DFT results

| Formula | Symmetry | System | Functional | Remark | Result |
|---|---|---|---|---|---|
| Na2PdSe2 | Cmc21 | - | r²SCAN | - | most intense Raman peak 190 1/cm; integrated intensity of the strongest Raman line as a percentage of the total 24; Raman scattering efficiency of the most intense mode 2200 ×10⁻⁹ per cm per sr; total Raman efficiency S_tot 9300 ×10⁻⁹ per cm per sr; average electronic dielectric constant 7.27 |
| AgB4O6F | C2, #5 | holes | HSE06 + spin-orbit coupling | The holes are so heavy that they may hop rather than move in bands, which the calculation assumes | maximum PF/τ at 300 K 8.5 ×10¹⁰ W/(m K² s); maximum PF/τ at 600 K 7.4 ×10¹⁰ W/(m K² s); maximum PF/τ at 900 K 5.9 ×10¹⁰ W/(m K² s) |
| Sr2GaGeN | P21/m | electrons | r²SCAN + spin-orbit coupling | The undoped crystal's own electrons and holes change the coefficient by 10 μV/K or more up to 10¹⁸ per cm³ at 300 K, up to 10²⁰ at 600 K and up to 10²⁰ at 900 K, and the second set's often at heavier doping and lower temperature too. Those values, of which some even have their sign reversed, hang on the gap, and on giving electrons and holes the same relaxation time. r2SCAN usually makes a gap too narrow. HSE06 gives these bands a gap of 0.50 eV | thermopower at 300 K for a doping level of 1e+18 cm⁻³ -292 μV K⁻¹; thermopower at 300 K for a doping level of 1e+19 cm⁻³ -335 μV K⁻¹; thermopower at 300 K for a doping level of 1e+20 cm⁻³ -151 μV K⁻¹; thermopower at 300 K for a doping level of 1e+21 cm⁻³ -37 μV K⁻¹ |
| Cu2ZnO4 | I41/amd, #141 | - | r²SCAN | - | Δa/a (%) per 1% ΔV/V 0.10; percent change in lattice parameter c per 1% change in volume 0.80 |
| SrNb2V2O11 | Cm, #8 | holes | r²SCAN + spin-orbit coupling | - | thermopower at 300 K for a doping level of 1e+18 cm⁻³ 659 μV K⁻¹; thermopower at 300 K for a doping level of 1e+19 cm⁻³ 461 μV K⁻¹; thermopower at 300 K for a doping level of 1e+20 cm⁻³ 266 μV K⁻¹; thermopower at 300 K for a doping level of 1e+21 cm⁻³ 114 μV K⁻¹ |
| BaAg2SiSe4 | I-42m, #121 | - | HSE06 + spin-orbit coupling | - | undoped Seebeck coefficient α at 600 K (scattering rate ∝ DOS) -831 μV K⁻¹; undoped Seebeck coefficient α at 900 K (scattering rate ∝ DOS) -580 μV K⁻¹ |
| Rb2Se3 | Cmc21, #36 | negative charge carriers (e⁻) | HSE06 + spin-orbit coupling | - | thermopower at 600 K for a doping level of 1e+18 cm⁻³ -556 μV K⁻¹; thermopower at 600 K for a doping level of 1e+19 cm⁻³ -359 μV K⁻¹; thermopower at 600 K for a doping level of 1e+20 cm⁻³ -174 μV K⁻¹; thermopower at 600 K for a doping level of 1e+21 cm⁻³ -37 μV K⁻¹ |
| delafossite silver chromite | - | - | r²SCAN+U | - | root-mean-square displacement of silver along the c axis at 298 K 0.068 angstrom; rms vibrational amplitude of silver in a direction perpendicular to c at 298 K 0.096 angstrom; root-mean-square displacement of chromium along the c axis at 298 K 0.068 angstrom; rms vibrational amplitude of chromium in a direction perpendicular to c at 298 K 0.057 angstrom; root-mean-square displacement of oxygen along the c axis at 298 K 0.072 angstrom; rms vibrational amplitude of oxygen in a direction perpendicular to c at 298 K 0.071 angstrom |
| BaLaCuTeSe2 | Cmcm, #63 | - | r²SCAN + spin-orbit coupling | The undoped crystal's own electrons and holes change the coefficient by 10 μV/K or more up to 10¹⁸ per cm³ at 900 K, and the second set's often at heavier doping and lower temperature too. Those values hang on the gap, and on giving electrons and holes the same relaxation time. r2SCAN usually makes a gap too narrow. HSE06 gives these bands a gap of 1.56 eV | S_undoped(600 K) -221 μV K⁻¹; S_undoped(900 K) -249 μV K⁻¹ |
| Ca2CrNbO6 | P21/c | at 300 K | r²SCAN+U | - | frequency ω at which the normalized cumulative κ_L of 100 nm grains reaches 50% 100 1/cm; frequency ω at which the normalized cumulative κ_L of 100 nm grains reaches 90% 298 1/cm |
| magnesium tantalate | Pmn21, #31 | at T = 300 K | r²SCAN | - | κ_L along a 6.7 W/(m K); lattice thermal conductivity along the b axis 4.6 W/(m K); c-axis lattice thermal conductivity 4.5 W/(m K) |
| CaAu2F8 | I422 | - | HSE06 | - | electronic dielectric constant 2.44; index of refraction 1.56; n_max − n_min 0.052; electronic zero-frequency reflectivity R(0) 0.048; electronic contribution to the polarizability 12.8 Å³ per formula unit |
| ZnBeTe2 | Pmn21 | at 300 K | r²SCAN+rVV10 | - | median mean free path (MFP) of heat-conducting phonons 320 nm; median speed of heat-carrying phonons 2.2 km/s; τ_median of heat-conducting phonons 120 ps |
| marcasite iron ditelluride | - | - | r²SCAN + spin-orbit coupling | The undoped crystal's own electrons and holes change the coefficient by 10 μV/K or more up to 10¹⁹ per cm³ at 600 K and up to 10²⁰ at 900 K, and the second set's often at heavier doping and lower temperature too. Those values hang on the gap, and on giving electrons and holes the same relaxation time. r2SCAN usually makes a gap too narrow | relaxation-time-normalized electrical conductivity of the undoped crystal parallel to the c axis at 300 K 0.0013 ×10¹⁸ per Ω m s; relaxation-time-normalized electrical conductivity of the undoped crystal parallel to the c axis at 600 K 0.19 ×10¹⁸ per Ω m s; relaxation-time-normalized electrical conductivity of the undoped crystal parallel to the c axis at 900 K 1.2 ×10¹⁸ per Ω m s |
| Cu3NbTe2S2 | Cmm2, #35 | - | r²SCAN | - | maximum squared thickness-shear coupling factor 1.7 %; maximum clamped-film piezoelectric constant e_31,f 0.17 C m⁻²; energy-harvesting figure of merit FOM_max 0.41 GPa |
| ZnCoP2O7 | P21/c, #14 | - | r²SCAN+U | - | Zn rms displacement from equilibrium along a, ⟨u_a²⟩^(1/2), at 298 K 0.076 angstrom; rms displacement of Zn along the b axis at 298 K 0.073 angstrom; root-mean-square displacement of zinc along the c axis at 298 K 0.094 angstrom; Co rms displacement from equilibrium along a, ⟨u_a²⟩^(1/2), at 298 K 0.076 angstrom; rms displacement of Co along the b axis at 298 K 0.071 angstrom; root-mean-square displacement of cobalt along the c axis at 298 K 0.086 angstrom |
| NaMo2(PO4)3 | C2, #5 | - | r²SCAN+U | - | Na phonon band center 155 1/cm; Mo phonon band center 254 1/cm; P phonon band center 647 1/cm; O phonon band center 500 1/cm |
| NiP2Se6 | C2 | electrons | HSE06 + spin-orbit coupling | - | thermopower at 300 K for a doping level of 1e+18 cm⁻³ -604 μV K⁻¹; thermopower at 300 K for a doping level of 1e+19 cm⁻³ -407 μV K⁻¹; thermopower at 300 K for a doping level of 1e+20 cm⁻³ -221 μV K⁻¹; thermopower at 300 K for a doping level of 1e+21 cm⁻³ -75 μV K⁻¹ |
| CaZnGe | P63/mmc, #194 | negative charge carriers (e⁻) | r²SCAN + spin-orbit coupling | The undoped crystal's own electrons and holes change the coefficient by 10 μV/K or more up to 10²¹ per cm³ at 300 K, up to 10²¹ at 600 K and up to 10²¹ at 900 K, and the second set's often at heavier doping and lower temperature too. Those values hang on the overlap, and on giving electrons and holes the same relaxation time. r2SCAN can close a real gap. HSE06 gives these bands no gap | thermopower at 900 K for a doping level of 1e+18 cm⁻³ -26 μV K⁻¹; thermopower at 900 K for a doping level of 1e+19 cm⁻³ -28 μV K⁻¹; thermopower at 900 K for a doping level of 1e+20 cm⁻³ -42 μV K⁻¹; thermopower at 900 K for a doping level of 1e+21 cm⁻³ -106 μV K⁻¹ |
| K3Ca2UO6 | C2/m, #12 | at T = 300 K | r²SCAN+U | - | phonon frequency at which cumulative κ_lat reaches 50% of the total 62 1/cm; phonon frequency at which cumulative κ_lat reaches 90% of the total 232 1/cm |
| SrCu3O4 | Cmmm, #65 | at T = 600 K | r²SCAN | - | frequency ω at which the normalized cumulative κ_L of 100 nm grains reaches 50% 100 1/cm; frequency ω at which the normalized cumulative κ_L of 100 nm grains reaches 90% 272 1/cm |
| Ba5Ir2O9 | P321, #150 | at T = 300 K | r²SCAN | - | frequency ω at which the normalized cumulative κ_L of 100 nm grains reaches 50% 45 1/cm; frequency ω at which the normalized cumulative κ_L of 100 nm grains reaches 90% 160 1/cm |
| cuprous oxide | P21/m, #11 | holes | r²SCAN + spin-orbit coupling | The undoped crystal's own electrons and holes change the coefficient by 10 μV/K or more up to 10²⁰ per cm³ at 300 K, up to 10²⁰ at 600 K and up to 10²¹ at 900 K, and the second set's often at heavier doping and lower temperature too. Those values, of which some even have their sign reversed, hang on the overlap, and on giving electrons and holes the same relaxation time. r2SCAN can close a real gap. HSE06 gives these bands a gap of 0.35 eV | thermopower at 300 K for a doping level of 1e+18 cm⁻³ 1 μV K⁻¹; thermopower at 300 K for a doping level of 1e+19 cm⁻³ 3 μV K⁻¹; thermopower at 300 K for a doping level of 1e+20 cm⁻³ 12 μV K⁻¹; thermopower at 300 K for a doping level of 1e+21 cm⁻³ 48 μV K⁻¹ |
| SnN2S2 | C2/m, #12 | negative charge carriers (e⁻) | HSE06 + spin-orbit coupling | - | maximum PF/τ at 300 K 21 ×10¹⁰ W/(m K² s); maximum PF/τ at 600 K 41 ×10¹⁰ W/(m K² s); maximum PF/τ at 900 K 58 ×10¹⁰ W/(m K² s) |